Computed values

Within LDA on r²SCAN+rVV10 geometries, an unsupported (001) nanosheet comprising 6 cationic layers of orthorhombic Pca21-HfO2 (polar axis c, with 2 HCl taken up on each face per 26 Å² cell, faces named by its polarization as cut) (remark: not checked against measurements; the film left that phase as it relaxed, and what it became depends on the search) is found to have an excess energy per surface area (mean of both faces, relative to the crystal and free HCl at 0 K) of -0.455 J/m² and an energy relative to the bulk monoclinic (P21/c) phase and free HCl at 0 K of -75.5 meV per cation.

an unsupported (111) nanosheet comprising 5 cationic layers of orthorhombic Pca21-Hf0.5Zr0.5O2 (polar axis c, Hf and Zr in alternate planes, at +3% biaxial strain, bare) was studied in PBEsol on r²SCAN+rVV10 geometries (remark: not checked against measurements; includes the effect of the field from its faces' net charge), where its excess energy per surface area (mean of both faces, relative to the equally strained crystal) equals 1.354 J/m² and its energy relative to the bulk monoclinic (P21/c) phase without strain equals 524.9 meV per cation.

a freestanding ZrO2 membrane with (001) faces and 6 cation layers, derived from the tetragonal P42/nmc polymorph (indexed on a 3.6 × 3.6 × 5.2 Å cell, with 2 H2O taken up on each face per 26 Å² cell) was studied in HSE06 on r²SCAN+rVV10 geometries (remark: not checked against measurements; the film left that phase as it relaxed, and what it became depends on the search), where its excess energy per surface area (mean of both faces, relative to the crystal and free H2O at 0 K) equals -0.256 J/m² and its energy relative to the bulk monoclinic (P21/c) phase and free H2O at 0 K equals 26.6 meV per cation.